Computed values

According to ωB97M-V//ωB97X-D3(BJ), the gas-phase dissociation ScH2(OH)⁺ (rearranged) → ScH(OH) + H⁺ (remark: not checked against measurements) has an E_diss at 0 K of 9.38 eV.
According to r2SCAN+rVV10//rev-vdW-DF2, the MoSi₂(110) surface step CH₂OH(a) → HCHO(a) + H(a) (tetragonal phase, Mo/Si-terminated) (remark: not checked against measurements) has a ΔEr (each adsorbed species calculated separately) of -0.96 eV.
At the BEEF-vdW on rev-vdW-DF2 geometries level, an ordered monolayer of the thiol C18H38S (R-SH → RS* + H*, R = octadecyl, H* on a surface anion) on clean monoclinic WO₃(001) (1.84 × 10¹⁴ molecules/cm², 1 per cell) (remark: this kind of calculation missed its lab check; such changes were mostly too negative; protons moved, so the layer isn't quite the equation's product) shows a ΔΦ (vacuum level shift, no band bending) of -1.18 eV.
According to r2SCAN-D4/SMD//B3LYP-D4, hydrolytic cleavage of the germanium–silicon bond of the SiGe model compound GeH₂(SiH₃)-SiH₃ by H2O in an aqueous medium (direct pathway with no adduct intermediate, in pure water, 3 extra water molecules treated explicitly) (remark: this method missed its lab check) has a free energy of the pre-reaction complex with respect to the isolated reactants at 25 °C of 21.6 kJ mol⁻¹, a G_rel of the first TS (Ge-O forming, Ge-Si breaking) at 25 °C, referenced to the free reactants of 197.2 kJ mol⁻¹, a ΔG(INT) relative to isolated reactants (bond cleaved, new group on central atom, T = 25 °C) of 181.1 kJ mol⁻¹ and a G_rel of the product complex (25 °C, reference: infinitely separated reactants) of 31.7 kJ mol⁻¹.